DFT (r2SCAN) gives monoclinic Hf₂CoIn (C2/m, no. 12) an E_f of -0.3 eV per atom.

DFT (r2SCAN) predicts that hexagonal Ca₂IrO₄ (P6̄2m, no. 189) has an average 400–700 nm optical absorption per particle volume for a small spherical nanoparticle in water of 3.3 μm² per μm³.

r²SCAN+rVV10 predicts that CaNdAlO4 (I4mm) has a density ρ of 5.61 g cm⁻³ and a decomposition energy ΔEd (compound minus competing phases) of 16 meV atom⁻¹. When CaNdAlO4 (K2NiF4 type, I4/mmm) is measured, the density is 5.52 g/cm³.

time-dependent r²SCAN gives tetragonal Cu₂AlSi₂ (P4/nmm, no. 129) an energy of the dominant peak in the electron energy-loss spectrum from time-dependent DFT of 17.7 eV.

HSEsol predicts that tetragonal ordered Mg₀.₅Cd₀.₅SnP₂ (I4̄, no. 82) has a calculated VBM–CBM gap of 1.7 eV.

r²SCAN+U gives monoclinic Mn₂FeO₅ (P2₁/m, no. 11) a net magnetization of 0.0 μB per atom.

DFT (r2SCAN) predicts that orthorhombic ScIrSi (Pnma, no. 62) has an E_f of -1.2 eV per atom.

r²SCAN+rVV10 predicts that 1T-GeI₂ has an E_f of -0.3 eV per atom. Experiment gives it a formation enthalpy of -88.002 kJ/mol (298 K).